* Li3Ce3HfSe8 (R-3m): r2SCAN+rVV10 formation energy per atom -1.83 eV per atom
* AgCu4Sr (No. 65): r2SCAN formation energy per atom -0.07 eV per atom
* Be6SrON4 (No. 15): r2SCAN formation energy per atom -1.52 eV per atom
* PbHgNpBr6 (P-31c): r2SCAN+rVV10 formation energy per atom -1.18 eV per atom
* IrNi4Ca2Sb3 (No. 115): r2SCAN formation energy per atom -0.44 eV per atom
* AgLuBaSe3 (No. 63): r2SCAN+rVV10 formation energy per atom -1.75 eV per atom
* Y3NiAl (Pnma): r2SCAN formation energy per atom -0.30 eV per atom
* ZnCo2Sc (No. 63): r2SCAN formation energy per atom -0.13 eV per atom
* Li4GeSiO6 (No. 5): r2SCAN formation energy per atom -2.39 eV per atom
* LuTiO3 (Cc): r2SCAN+U formation energy per atom -3.54 eV per atom
* PdIr2Mg3GdLa2 (No. 38): r2SCAN formation energy per atom -0.66 eV per atom
* UPuCl6 (R-3): r2SCAN+U formation energy per atom -2.30 eV per atom
* C20H16N2O2 (No. 2): r2SCAN+rVV10 formation energy per atom 0.08 eV per atom
* UHgI4 (No. 15): r2SCAN+rVV10 formation energy per atom -0.81 eV per atom
* AlCo2Sc6 (No. 71): r2SCAN formation energy per atom -0.25 eV per atom
* AuPdLa2 (No. 11): r2SCAN formation energy per atom -0.86 eV per atom
* Li2YCl5 (Cmcm): r2SCAN+rVV10 formation energy per atom -2.35 eV per atom
* Ni4YLa (No. 216): r2SCAN formation energy per atom -0.29 eV per atom
* Fe2VNb (No. 123): r2SCAN formation energy per atom 0.01 eV per atom
* Sn2ZnRh2 (No. 127): r2SCAN formation energy per atom -0.35 eV per atom
* Sr2BN2I (No. 11): r2SCAN formation energy per atom -1.49 eV per atom
* CuLaF5 (No. 15): r2SCAN+U formation energy per atom -3.29 eV per atom
* Cu5Si2Te7 (C2): r2SCAN+rVV10 formation energy per atom -0.11 eV per atom
* InRb2Sb2 (No. 12): r2SCAN+rVV10 formation energy per atom -0.49 eV per atom
* C10H16O5 (No. 2): r2SCAN+rVV10 formation energy per atom -0.45 eV per atom
* Mg2PtSn (P63/mmc): r2SCAN formation energy per atom -0.60 eV per atom
* In2Ga3Sn2 (P-1): r2SCAN formation energy per atom 0.09 eV per atom
* AuCsP2S7 (No. 15): r2SCAN+rVV10 formation energy per atom -0.50 eV per atom
* SnGa2Ta5 (No. 140): r2SCAN formation energy per atom -0.24 eV per atom
* Ga4MgSr2Ge3 (No. 115): r2SCAN formation energy per atom -0.34 eV per atom
* Ba3Pt2Bi4 (C2/m): r2SCAN+rVV10 formation energy per atom -0.84 eV per atom
* GaYb2PO6 (No. 87): r2SCAN formation energy per atom -2.54 eV per atom